Computed values

| crystal | symmetry | case | theory | remark | result |
|---|---|---|---|---|---|
| rutile iridium dioxide | - | - | revTPSS | - | electronic DOS in a window of about ±0.2 eV centered on the Fermi energy 0.500 states/eV per atom |
| CsCdBi | P4/nmm | +3.6% shear strain between [100] and [001] | GGA-PBEsol | - | electronic DOS in a window of about ±0.2 eV centered on the Fermi energy 0.128 states/eV per atom; E(ε) − E(0) 0.708 meV per atom; shear stress component 0.184 GPa |
| tetragonal Co₂TaMg | P4/mmm | under biaxial strain of +1.6% in the (001) plane | r²SCAN | - | electronic DOS in a window of about ±0.2 eV centered on the Fermi energy 0.502 states/eV per atom; mean Fermi speed 3.793 10⁵ m/s; near-E_F spin polarization 27.88 %; maximum local spin moment 1.053 μB; E(ε) − E(0) 7.221 meV per atom; direction-averaged in-plane stress σ_ip (positive for tension) 4.936 GPa |
| MgTaRh2 | Fm-3m | - | HSE | - | electronic DOS in a window of about ±0.2 eV centered on the Fermi energy 0.557 states/eV per atom; mean Fermi speed 4.137 10⁵ m/s |
| rhombohedral Cu₂BaSi | R-3m | - | SCAN+rVV10 | - | electronic DOS in a window of about ±0.2 eV centered on the Fermi energy 0.403 states/eV per atom; mean Fermi speed 5.945 10⁵ m/s |
| tetragonal CuRh₂ | I4/mmm | - | SCAN | - | electronic DOS in a window of about ±0.2 eV centered on the Fermi energy 1.275 states/eV per atom; mean Fermi speed 3.384 10⁵ m/s |
| tetragonal TlFe₆Ge | P4/mmm | - | HSE | - | electronic DOS in a window of about ±0.2 eV centered on the Fermi energy 0.400 states/eV per atom; near-E_F spin polarization -39.44 %; maximum local spin moment 3.190 μB |
| tetragonal CoAgP | P4/nmm | - | SOGGA | - | electronic DOS in a window of about ±0.2 eV centered on the Fermi energy 0.801 states/eV per atom; near-E_F spin polarization 15.05 %; maximum local spin moment 0.373 μB |
| tetragonal AlCu₂Rh | P4/mmm | - | vdW-DF | - | electronic DOS in a window of about ±0.2 eV centered on the Fermi energy 0.275 states/eV per atom; mean Fermi speed 6.551 10⁵ m/s |
| rhombohedral AuLa₂ | R-3m | - | vdW-DF3-opt2 | - | electronic DOS in a window of about ±0.2 eV centered on the Fermi energy 1.468 states/eV per atom; mean Fermi speed 2.907 10⁵ m/s |
| tetragonal WTa₂B₂ | P4/mbm | - | HSE | - | electronic DOS in a window of about ±0.2 eV centered on the Fermi energy 0.170 states/eV per atom |
| orthorhombic InRu₃Mg₂ | Cmmm | - | GGA-PBEsol | - | electronic DOS in a window of about ±0.2 eV centered on the Fermi energy 1.367 states/eV per atom |
| trigonal Sn₂MgSe₂Te | P3m1 | - | GGA-PBEsol | - | electronic DOS in a window of about ±0.2 eV centered on the Fermi energy 0.016 states/eV per atom |
| hexagonal Ni₃Si (trinickel silicide) | P6₃/mmc | - | AM05 | - | electronic DOS in a window of about ±0.2 eV centered on the Fermi energy 0.590 states/eV per atom; energy relative to the Pm-3m phase 28.28 meV per atom |
| tetragonal Au₃CaSi | I4mm | - | GGA-PBEsol | - | electronic DOS in a window of about ±0.2 eV centered on the Fermi energy 0.360 states/eV per atom; free-carrier plasma energy averaged over all directions 5.790 eV; basal-plane Drude plasma energy ħω_p 5.819 eV; free-carrier plasma energy in the c direction 5.732 eV; ρ_0λ averaged over transport directions 12.69 10⁻¹⁶ Ω m²; resistivity–mean free path product in the basal plane 12.29 10⁻¹⁶ Ω m² |
| orthorhombic ZnMoB₄ | Immm | - | HSE | - | electronic DOS in a window of about ±0.2 eV centered on the Fermi energy 0.234 states/eV per atom |
| hexagonal AgBaGe | P-6m2 | - | LDA | - | electronic DOS in a window of about ±0.2 eV centered on the Fermi energy 0.954 states/eV per atom; mean Fermi speed 3.128 10⁵ m/s; free-carrier plasma energy averaged over all directions 3.937 eV; basal-plane Drude plasma energy ħω_p 4.515 eV; free-carrier plasma energy in the c direction 2.394 eV; ρ_0λ averaged over transport directions 15.25 10⁻¹⁶ Ω m² |
| orthorhombic GaZr₂P | Cmcm | - | rev-vdW-DF2 | - | electronic DOS in a window of about ±0.2 eV centered on the Fermi energy 0.426 states/eV per atom |
| tetragonal Au₄Ti | I4/m | under biaxial strain of +1.6% in the (110) plane | mBEEF | doubtful: the average over energy may be far from the value at the Fermi level itself, and can even change the other way | electronic DOS in a window of about ±0.2 eV centered on the Fermi energy 0.585 states/eV per atom |
| AlB2-type scandium diboride | - | - | LDA | - | electronic DOS in a window of about ±0.2 eV centered on the Fermi energy 0.311 states/eV per atom; mean Fermi speed 5.981 10⁵ m/s |
| rhombohedral SnSiGe₂ | R3m | under biaxial strain of +3% in the (0001) plane | r²SCAN | - | electronic DOS in a window of about ±0.2 eV centered on the Fermi energy 0.044 states/eV per atom; E(ε) − E(0) 19.33 meV per atom; direction-averaged in-plane stress σ_ip (positive for tension) 4.040 GPa |
| MgTiAu2 | P63/mmc | - | HSE | - | electronic DOS in a window of about ±0.2 eV centered on the Fermi energy 0.369 states/eV per atom |
| tetragonal NbTaTi₂N₄ | I4/mmm | - | BLYP | - | electronic DOS in a window of about ±0.2 eV centered on the Fermi energy 0.493 states/eV per atom |
| orthorhombic YGe₃ | Cmcm | uniaxial strain ε = +2% along [010] | r²SCAN | - | electronic DOS in a window of about ±0.2 eV centered on the Fermi energy 0.280 states/eV per atom; E(ε) − E(0) 3.243 meV per atom; σ_uniaxial (tensile > 0) 2.469 GPa |